Computed values

| Crystal | Symmetry | System | Theory | Remark | Result |
|---|---|---|---|---|---|
| NbTeBr | C2/m, #12 | - | r2SCAN+D4 | - | exfoliation energy normalised by in-plane area 13.9 meV Å⁻² |
| Mn₂Fe₃ intermetallic | C2/c, #15 | - | r²SCAN | - | maximum atomic magnetic moment μ_max 3.61 μ_B; magnetisation μ0M 2.78 T; absolute spin polarisation at the Fermi level 47 %; E(lowest non-FM order) − E(FM) 44 meV per magnetic atom |
| Ag₃ReO₄Se | P2₁3, #198 | - | HSE06 | - | calculated bandgap 1.9 eV |
| praseodymium magnesium palladium oxide (Pr₂MgPdO₆) | P2₁/c, #14 | - | r²SCAN | 4f levels left out | calculated smallest valence-to-conduction band separation at the same k-point 2.09 eV |
| Si₂AsPCl₂ | P2₁, #4 | - | PBE0 | - | net magnetic moment μ 0.0 μB/atom |
| Si2As2O7 | P-1 | - | r2SCAN+rVV10 | - | bulk modulus 9 GPa |
| AgHgZnGaSe4 | I-4 | (001) surface | r2SCAN+rVV10 | - | surface energy σ 0.6 J m-2 |
| lutetium manganese molybdenum oxide (Lu₂MnMo₂O₁₂) | Pbcn, #60 | - | r²SCAN | - | volume per atom 19 Å^3/atom |